DFT results

DD-RSH-CAM run on α-molybdenum ditelluride, Gd dopant on a Mo site (Gd_{Mo}) (remark: the carriers may be the host's own; this method missed its lab check on levels) finished: 300 K emission peak width (FWHM) for capture of a CBM electron by the 0 charge state = 0.16 eV
DFT-PBEsol run on Si(111) slab with H atoms on the remaining surface sites, band of the Si-H stretch of SiH bonded to three Si (one mode per cell) at the reacting site after the step SiH2Cl2(g) → SiH2Cl* + Cl* (at two neighbouring top atoms (bare Si and bare Si)), in-plane cell area of 1.2 nm² (remark: the product may have lower forms) finished: average bond length for the stretching mode = 1.505 Å
DFT-r2SCAN run on am-Ga2O3, O atom (bonded to 3 Ga; 2.66 Å from the defect) at an O vacancy holding one H (charge -1; as H on metal; the missing O was bonded to 3 Ga; nearest metals Ga at 1.9 Å, Ga at 2.0 Å, Ga at 2.2 Å, Ga at 3.0 Å and Ga at 3.2 Å) (remark: not checked against measurements; a learned potential made the glass; metals trap two of the electrons; without the cell's charged background, about 0.2 eV higher per unit of positive charge; with the core hole its sign may differ) finished: O 1s binding energy shift without final-state effects, relative to the O average in the defect-free film = -0.01 eV, initial-state O 1s core-level shift (CLS) from the same atom's binding energy in the pristine structure = 0.03 eV
DD-PBE0 on HSE06 geometries run on monoclinic ZrO2 (P21/c), Cl on O's site next to La on Zr's site, charge -1, spin 1/2, on the O site with 3 Zr at a mean 2.09 Å, about C1 symmetry, nucleus: Zr with 7 O at 2.05 to 2.28 Å, 5.57 Å from the atom with the most spin (remark: hardly checked against measurements for such a metal; the orbital term is left out, and may be large; the isotropic part lacks core polarization) finished: axial hyperfine parameter b of ⁹¹Zr (defined by A∥ = a + 2b) = 0.31 MHz